DFT results

| Compound | Symmetry | Case | Functional | Remark | Result |
|---|---|---|---|---|---|
| amorphous HfO₂ surface with an OH density of 6.7 nm⁻² | - | reaction O-H* + Hf(NMe2)4 → O-Hf(NMe2)3* + HNMe2 (Hf(NMe2)4 = tetrakis(dimethylamido)hafnium) at a full inhibitor layer of (dimethylamino)trimethylsilane (bound by SiMe3(NMe2) + H* → SiC3H9* + C2H7N; 2.5 per nm²), less one molecule per cell,, slab cell with a surface area of 1.19 nm² | HSE06-D3(BJ)//r2SCAN+rVV10 | not checked against measurements; one patch of a glass that a learned potential made | reaction energy from the separated reactants to the adsorbed products -1.58 eV; reaction energy to the fully separated products, referenced to the separated reactants -1.64 eV |
| Na and In co-doped wurtzite ZnO (4.17% and 4.17% of cation sites, respectively) | - | fully relaxed, single Zn₄₄Na₂In₂O₄₈ SQS | HSE06 | not checked against measurements | piezoelectric coupling coefficient kt^2 8.6 % |
| low-cristobalite SiO₂(101) with 4.9 single silanol groups per square nanometre | - | reaction La-O-H* + HfCl4 → La-O-HfCl3* + HCl (next cycle's ligand exchange; following O-H* + LaCp3 → O-La(C5H5)2* + CpH and then O-La(C5H5)2* + H2O → O-La(C5H5)(OH)* + CpH and then O-La(C5H5)(OH)* + H2O → O-La(OH)2* + CpH; the grafted La is bonded to two O and two OH of the surface), lateral cell area of 1.63 nm² | RPBE//r2SCAN+rVV10 | r2SCAN+rVV10 missed its lab check on barriers; a higher saddle may lie on the way; a lower path may exist; other bonds change too; the reference surface relaxed to a lower form | transition-state energy relative to the adsorbed state 1.55 eV; transition state energy with respect to the isolated reactants 0.42 eV; energy barrier of the reverse surface reaction, from adsorbed products -0.01 eV; overall barrier height, largest energy difference between any state and a later, higher one, counting desorption 1.56 eV |
| scandium- and antimony-doped TiO₂ anatase (1 Sc and 1 Sb in place of titanium in 8 formula units) | - | energetically most favorable arrangement found, stress-free monoclinic cell (Cm) | DD-PBE0 on r2SCAN+rVV10 geometries | not checked against measurements | calculated E_gap 3.80 eV |
| HfSi2 | Cmcm | - | r2SCAN + defect scattering theory | not checked against measurements | residual resistivity per at.% excess Si in the dilute limit, with Hf vacancies as the compensating defect 59.7 uOhm cm |
| diamond cubic Si | #227 | Sn-C pair (Sn_Si–C_Si), charge state 0, C_3v symmetry | r2SCAN | - | average distance between the defect C and its 3 neighbouring Si atoms in a supercell of 64 lattice sites sampled at a single k-point 1.989 Å; total magnetic moment (spin contribution) 0 μB |
| amorphous mixed oxide of indium, gallium and zinc in the atomic proportions 2:1:2 | - | Zn atom (neighbours O at 1.90, 1.97, 2.03 and 2.07 Å; nearest metal In at 3.02 Å), melt-quench model no. 4, without defects | r2SCAN ΔSCF | not checked against measurements; a learned potential made the glass | ΔEB(Zn 2p) with respect to the pristine-film Zn average 0.03 eV |
| amorphous mixed oxide of indium, gallium and zinc in the atomic proportions 1:4:1 | - | O atom (bonded to 1 In and 2 Ga; 3.86 Å from the defect) at interstitial H (charge -1; as H on metal; nearest metals Ga at 1.6 Å, Ga at 2.5 Å, In at 2.7 Å, Ga at 2.9 Å and Ga at 3.4 Å) | r2SCAN | such values missed their lab check; a learned potential made the glass; usually not the lowest form at this charge | nuclear quadrupole coupling constant C_Q of ¹⁷O 6.40 MHz; η (EFG) 0.22 |